{"compound": "SnSi5C6", "space_group": "P3m1", "method": "PBEsol+D3", "calculated widest gap near the Fermi level [eV]": 0.606, "calculated gap between filled and empty levels [eV]": 0.606}
{"compound": "BAlSb2", "space_group": "R3m", "system": "(11-20) surface, 8.1 Å film", "method": "PBE+D4", "remark": "doubtful: it includes the strain energy of another functional's geometry", "surface energy [J/m²]": 0.68}
{"compound": "PbTiBr6", "space_group": "R3", "system": "sheet, 1 layer", "method": "PBE+D3(BJ)", "electron affinity [eV]": 5.25}
{"compound": "Mn₃InC", "space_group": "Pm-3m", "method": "PET-OMat-S (machine-learned potential)", "shear modulus (Hill average) [GPa]": 58.76, "Young's modulus (Hill average) [GPa]": 149.9, "elastic constant C11 [GPa]": 199.2, "elastic constant C12 [GPa]": 67.74, "elastic constant C44 [GPa]": 54.53, "Poisson's ratio (Hill average)": 0.276}
{"compound": "GeSn₄SiN₈", "space_group": "Pm", "method": "DFT-PBEsol", "remark": "doubtful", "hole mass (harmonic mean over directions) [m_e]": 6.088}
{"compound": "Y₂O₃(001) surface", "space_group": "P-42₁c", "system": "8.8 Å thick", "method": "optB88-vdW", "calculated band gap [eV]": 2.64, "experimental value": "bulk Y2O3 (Ia-3): band gap 5.8 eV"}
{"compound": "ScHf₄AlN₂", "space_group": "P-6m2", "method": "DFT-PBEsol", "density of states within about 0.4 eV of the Fermi level [states/eV per atom]": 0.645}
{"compound": "ScTaGaAl", "system": "(110) film, about 7 Å thick (on the ordered crystal's own axes)", "method": "DFT-PBEsol", "work function [eV]": 4.11}
{"compound": "ordered Hf₀.₅Zr₀.₅O₂(110) surface", "space_group": "I4₁/a", "system": "7.1 Å thick", "method": "DFT-PBEsol", "surface energy [J/m²]": 1.14}
{"compound": "ordered In₀.₂₅Ga₀.₇₅S", "space_group": "P3m1", "system": "V_S⁰ center (site 3 of 4), cell size N_atoms = 32", "method": "DFT-HSE06", "calculated widest gap near the Fermi level [eV]": 0.941, "calculated gap between filled and empty levels [eV]": 0.941}
{"compound": "MgZn₂As₂P₄", "space_group": "P-42m", "method": "DFT (LDA)", "remark": "doubtful: the cell and its end members may not have kept one structure", "energy of mixing from Mg3As2P4 and Zn3As2P4 in the P-43m structure [meV/atom]": 0.494}
{"compound": "InBF₄", "space_group": "Pnma", "system": "V_F⁰ center (site 2 of 3), cell size N_atoms = 24", "method": "DFT-PBE", "net spin moment of the cell [μB]": 1, "largest spin moment on one atom [μB]": 0.113}
{"compound": "Hf4C3N", "space_group": "R-3m", "system": "(11-20) surface, 6.6 Å film", "method": "DFT-PBEsol", "density of states within about 0.2 eV of the Fermi level [states/eV per atom]": 0.329}
{"compound": "AgTlSe", "space_group": "Pnma", "system": "(010) surface, 9.2 Å film", "method": "DFT-PBEsol", "calculated smallest direct gap [eV]": 1.113}
{"compound": "ordered Si₀.₇₅Ge₀.₂₅", "space_group": "Fmm2", "method": "DFT-r2SCAN", "shear modulus (Hill average) [GPa]": 49.62, "Young's modulus (Hill average) [GPa]": 124.1, "Poisson's ratio (Hill average)": 0.250, "longitudinal speed of sound in a polycrystal [km/s]": 7.077, "transverse speed of sound in a polycrystal [km/s]": 4.083, "elastic Debye temperature [K]": 482.5}
{"compound": "w-InN(10-10) surface", "system": "12.4 Å thick", "method": "DFT-r2SCAN", "electron affinity [eV]": 4.86, "experimental value": "InN (P63mc): electron affinity 5.8 eV"}
{"compound": "cuprite Cu₂O(111) surface", "system": "9.8 Å thick", "method": "PBE+D3", "remark": "doubtful: it includes the strain energy of another functional's geometry", "surface energy [J/m²]": 1.09}
{"compound": "ordered ThSe₀.₅S₂.₅", "space_group": "Pm", "system": "free-standing 2D crystal, 1 layer thick", "method": "r2SCAN+rVV10", "calculated band gap [eV]": 1.99}
{"compound": "Sc5AlN6", "space_group": "C2/m", "method": "PET-OMAD-S (machine-learned potential)", "volume [Å³ per atom]": 10.7}
{"compound": "diamond cubic Si", "system": "V_Si⁰ center, 32-atom supercell, referenced to the pure elements", "method": "AM05", "remark": "doubtful: it includes the strain energy of another functional's geometry", "formation energy [eV]": 3.92, "experimental value": "Si (Fd-3m): vacancy formation energy 3.85 eV (neutral vacancy)"}
{"compound": "VW₂Si₆(110) surface", "space_group": "Immm", "system": "8.8 Å thick", "method": "DFT-r2SCAN", "density of states within about 0.2 eV of the Fermi level [states/eV per atom]": 0.514}
{"compound": "MgCd₂PAs", "space_group": "P3m1", "system": "V_Cd⁰ center (next to 3 As, 3 Cd and 1 P), cell size N_atoms = 30", "method": "PBE0", "calculated widest gap near the Fermi level [eV]": 0.848, "calculated gap between filled and empty levels [eV]": 0.000}
{"compound": "MnP-type PdSi(010) surface", "system": "3.5 Å thick", "method": "DFT-PBE", "density of states within about 0.2 eV of the Fermi level [states/eV per atom]": 0.489}
{"compound": "V₃B₂", "space_group": "P4/mbm", "method": "DFT (LDA)", "remark": "doubtful: it includes the strain energy of another functional's geometry", "formation energy [eV per atom]": -0.76, "experimental value": "formation enthalpy -303.76 kJ/mol (298 K)"}
{"compound": "RuPt", "space_group": "R-3m", "system": "Ag_Ru center, +1% (0001) biaxial strain ({111} of the parent cubic lattice), 1 out of 16 replaced", "method": "DFT-PBEsol", "lattice constant a [Å]": 2.746, "lattice constant c [Å]": 13.23, "mean distance from the doped site to its 12 nearest neighbours [Å]": 2.788, "change in volume per atom [%]": 0.275}
{"compound": "CsPbBr₂Cl", "space_group": "P4/mmm", "method": "MACE-MPA-0 (machine-learned potential)", "remark": "doubtful: the cell and its end members may not have kept one structure", "energy of mixing from CsPbBr3 and CsPbCl3 in the Pm-3m structure [meV/atom]": 0.149}
{"compound": "rock-salt VC", "space_group": "Fm-3m", "system": "Ti_V center, Ti doping level: 25%", "method": "DFT-PBE", "density of states within about 0.4 eV of the Fermi level [states/eV per atom]": 0.469}
{"compound": "SnBiSbTe4", "space_group": "C2/m", "method": "PET-MAD-S 1.6 (machine-learned potential)", "formation energy [eV per atom]": -0.07}
{"compound": "1T-TiSe2", "space_group": "P-3m1", "system": "neutral Li interstitial, under -3.6% of biaxial strain in the (0001) plane, 27-atom cell, Ti-rich", "method": "PBE+D3(BJ)", "formation energy [eV]": -1.62}
{"compound": "Hg₂Zn₂Se₂TeS(11-20) surface", "space_group": "R3m", "system": "10.7 Å thick", "method": "DFT-PBE", "electron affinity [eV]": 4.59}
{"compound": "HfNb₂CN₂(10-10) surface", "space_group": "P-3m1", "system": "8.2 Å thick", "method": "vdW-DF-C09", "work function [eV]": 3.87}
{"compound": "YSc₅N₆", "space_group": "P-3m1", "system": "V_N⁰ center (site 2 of 3), cell size N_atoms = 36", "method": "DFT-PBEsol", "density of states within about 0.4 eV of the Fermi level [states/eV per atom]": 0.142}